DFT results

| compound | space group | theory | formation energy [eV atom⁻¹] |
|---|---|---|---|
| Li7BiS2 | Pnma | r2SCAN+rVV10 | -1.14 |